Calculated properties

With DD-PBE0 on HSE06 geometries, we obtain for P on N's site next to P on N's site in wurtzite GaN (space group P63mc) (charge +1, spin 1/2, about Cs symmetry, nucleus: Ga with 4 N at 1.93 to 1.95 Å, 5.04 Å from the atom with the most spin, mean of 2 alike) (remark: this charge is never the stable one; the isotropic part lacks core polarization) a ⁶⁹Ga isotropic hyperfine coupling of 5.19 MHz and a ⁶⁹Ga anisotropic hyperfine parameter b (A∥ = a + 2b) of 2.88 MHz.

Calculations on F on O's site next to Li on Ga's site in beta-Ga2O3 (space group C2/m) (charge +1, spin 1, on the Ga site with 4 O at a mean 1.84 Å and the O site with 3 Ga at a mean 1.91 Å, about Cs symmetry, nucleus: Ga with 6 O at 1.93 to 2.07 Å, 2.01 Å from the atom with the most spin, mean of 2 alike) with DD-PBE0 on HSE06 geometries (remark: the isotropic part lacks core polarization) yield a ⁶⁹Ga isotropic hyperfine coupling of -28.3 MHz and a ⁶⁹Ga anisotropic hyperfine parameter b (A∥ = a + 2b) of -0.28 MHz.